TiRhAl₄ (space group No. 65)
functional: SevenNet-l3i5 (machine-learned potential)
cell volume per atom: 18 Å³ per atom

Mg₃Sc₃Cu₂ (space group No. 189)
functional: r²SCAN+rVV10
cell volume per atom: 20 Å³ per atom

InGaAl₄Te₆ (space group No. 8)
functional: rVV10
enthalpy of formation: -0.4 eV per atom

GeClBr (space group C2/m), at 1 GPa
functional: rVV10
remark: without LO-TO splitting
highest phonon wavenumber at q = 0 (without LO–TO splitting): 215 cm⁻¹

MgGa₂S₃Se (space group No. 1)
functional: PBEsol
remark: without LO-TO splitting
highest phonon wavenumber at q = 0 (without LO–TO splitting): 356 cm⁻¹

zirconium germanate (space group No. 65), (001)-plane biaxial strain: +3%
functional: rigid-ion Morse (force field)
energy relative to the unstrained structure: 30.36 meV/atom
average in-plane stress (σ_xx + σ_yy)/2 (tensile > 0): 14.02 GPa

Sc2HfSnC (space group P4/mmm)
functional: LDA (VWN)
near-Fermi-level density of states (DOS, window half-width ≈ 0.2 eV): 0.523 states/eV per atom

ordered MgBiS₂Br₀.₅Cl₀.₅ (space group No. 8)
functional: r²SCAN+D4
lowest zone-center optical phonon frequency (negative if imaginary): 39.06 cm⁻¹
orientationally averaged electronic relative permittivity ε_r,∞: 6.279
mean long-wavelength refractive index: 2.506